compound, space group, case, method, remark, defect formation enthalpy ΔH_f [eV]
scheelite-type LuVO4, I4_1/a, "neutral vacant vanadium site (Va_V), 24-atom cell, μ_i = μ_i(pure element)", AM05, doubtful: it includes the strain energy of another functional's geometry, 15.90
WMoCuAl5, P4/mmm, "neutral vacant copper site (Va_Cu), 32-atom cell, μ_i = μ_i(pure element)", PET-MAD-S 1.6 (machine-learned potential), -, 1.45
Ta4GeC3, P-43m, "neutral vacant tantalum site (Va_Ta), 64-atom cell, μ_i = μ_i(pure element)", PBEsol, doubtful: it includes the strain energy of another functional's geometry, 3.87
MgInAlO4, R3m, "neutral Cu interstitial, 28-atom cell, from the pure elements", MACE-MPA-0+D3(BJ) (machine-learned potential), -, 4.42
Hf10CuSn7, P-31m, "neutral antisite tin on the hafnium sublattice (Sn_Hf) (14-fold site), 36-atom cell, μ_i = μ_i(pure element)", PBE, -, 1.29
CsMnSb, P4/nmm, "neutral vacant antimony site (Va_Sb), 24-atom cell, μ_i = μ_i(pure element)", PBEsol, -, 3.35
Ti4Co7Ge6, Im-3m, "neutral antisite titanium on the cobalt sublattice (Ti_Co) (6-fold site), 34-atom cell, μ_i = μ_i(pure element)", PET-OMat-S (machine-learned potential), -, 0.84
bcc Nb, -, "neutral hydrogen in an interstitial position (H_i), 32-atom cell, μ_i = μ_i(pure element)", PET-OMat-S (machine-learned potential), -, -0.39
AlSb, P3m1, "neutral hydrogen in an interstitial position (H_i), Sb-rich chemical potentials, 36 atoms per supercell, biaxial ε_∥ = +2.25% in (0001)", r2SCAN, doubtful: it includes the strain energy of another functional's geometry, 1.55
HfTiN2Cl2, Pmm2, "neutral vacant chlorine site (Va_Cl) (next to 2 Ti), 24-atom cell, μ_i = μ_i(pure element)", PBE+D3(BJ), -, 3.20
ordered Ga0.5Al0.5P, P-4m2, "neutral vacant phosphorus site (Va_P), 32-atom cell, μ_i = μ_i(pure element)", PET-OMat-S (machine-learned potential), -, 3.48
ordered Mg0.75Zn0.25O, Cmmm, "neutral vacant magnesium site (Va_Mg) (site 1 of 2), 32-atom cell, μ_i = μ_i(pure element)", r2SCAN, doubtful: it includes the strain energy of another functional's geometry, 8.69
Hf6C5, C2/m, "neutral H interstitial, 33-atom cell, C-rich", PET-OMAD-S (machine-learned potential), -, -0.99
Sc2Se2Te, -, "neutral vacant tellurium site (Va_Te) in a sheet, 35-atom cell, μ_i = μ_i(pure element)", PBE, -, 2.42
HfZrO4, P-4m2, "neutral Cu interstitial, 24-atom cell, from the pure elements", PBEsol, -, 5.73
Hf2TiSnO8, Immm, "neutral vacant oxygen site (Va_O) (next to 1 Hf, 1 Sn and 1 Ti), 24-atom cell, μ_i = μ_i(pure element)", PBE, doubtful: it includes the strain energy of another functional's geometry, 3.69
SnPtSSe3, P3m1, "neutral copper in an interstitial position (Cu_i), 24-atom cell, μ_i = μ_i(pure element)", SCAN, doubtful: it includes the strain energy of another functional's geometry, 1.00
Sc4MgZnS8, F-43m, "neutral native zinc interstitial (Zn_i), 28-atom cell, μ_i = μ_i(pure element)", PET-OMat-S+D3(BJ) (machine-learned potential), -, 1.33
Pb3Si2C, I-4m2, "neutral vacant lead site (Va_Pb) (next to 4 Si), 30-atom cell, μ_i = μ_i(pure element)", PBE, doubtful: it includes the strain energy of another functional's geometry, -0.94
ordered Sn0.75Si0.25O2, C2/m, "neutral vacant tin site (Va_Sn) (site 2 of 2), 36-atom cell, μ_i = μ_i(pure element)", PBE, -, 10.09
ScGaAl2O6, R3, "neutral hydrogen in an interstitial position (H_i), 40-atom cell, μ_i = μ_i(pure element)", LDA, doubtful: it includes the strain energy of another functional's geometry, 2.40
Ge2SbGaTe5, P3m1, "neutral vacant tellurium site (Va_Te) (next to 3 Ga), 36-atom cell, μ_i = μ_i(pure element)", LDA, -, 1.08
hcp Re, P63/mmc, "neutral Re vacancy, 36-atom cell, from the pure elements", EAM (force field), -, 3.49
MnO, R-3m, "neutral vacant manganese site (Va_Mn), Mn-rich limit, 28-atom supercell", r2SCAN, doubtful: it includes the strain energy of another functional's geometry, 1.94